Calculated properties

AlPtCoMn in P4/nmm (elements: metals) was studied in r²SCAN, where its lowest E_f (antisite pair) equals 0.06 eV.

Bi2AgCuK4 in C2/m was studied in HSE06, where its computed E_g equals 1.4 eV.

H at an interstitial site in Bi3Ba in Pm-3m was studied in r²SCAN+rVV10, where its total magnetic moment of the cell with one extra H atom relative to the pristine cell equals 0.00 μ_B.

Within r²SCAN+rVV10, Ga2Co in Fddd is found to have a volumetric mass density of 8.40 g cm⁻³, a decomposition energy ΔE_d (compound minus competing phases) of 144 meV atom⁻¹, a cohesive energy E_c of 3.75 eV per atom and a density of states at the Fermi energy of 0.16 per eV per atom.

Within r²SCAN, a (0001) slab of Zr2ScTlSe6 in P-31m is found to have a surface energy of 0.1 J/m2.

Sn29Ni16La12Sr4Sb3 in Cmm2 was studied in r²SCAN, where its average volume per atom equals 24 Å3/atom.

V4ThLu3O12 in Pm was studied in r²SCAN, where its average volume per atom equals 11 Å3/atom.

SnAu4Rh4Mn5 in Cmmm was studied in r²SCAN, where its average volume per atom equals 16 Å3/atom.